Computed values

[PET-MAD-S 1.6 (machine-learned potential)] MgZr2N [R3m], (11-20) surface, 6.5 Å film: surface energy σ = 1.70 J m-2
[HISS] orthorhombic Ca2AlSi [Amm2], (010) facet, slab thickness = 11.1 Å: average DOS within approximately ±0.2 eV of the Fermi level = 0.293 states/eV per atom
[PET-OMat-S (machine-learned potential)] tetragonal Ba2Sr2Pd [P4/mmm], H_i^{×}, 30-site supercell, all Δμ = 0 relative to the elemental phases: formation enthalpy = -0.43 eV
[r²SCAN] YScGe2 [Pmc21], (110) surface, 9.4 Å film: average nearest-neighbour interatomic distance = 2.683 Å, film thickness (nucleus to nucleus) = 8.352 Å, shortest interatomic contact = 2.488 Å